Simulation summary

compound  space group  case  method  remark  vacuum work function [eV]
Mn4GaAl  -  slab cut parallel to the (100) plane, ~8 Å thick ({110} of the parent tetragonal lattice), outermost Al replaced by Si  PBEsol  doubtful  4.8
CoSn2  -  slab cut parallel to the (100) plane, slab thickness of about 13 Å  r2SCAN  -  4.4
Ti3NbC2N2  R3m, no. 160  (11-20)-oriented surface, 4.6 Å thin film  HSE06  -  3.6
AuIn4Sb  R-3m, no. 166  (11-20)-oriented surface, 4.6 Å thin film  PBEsol  doubtful  4.2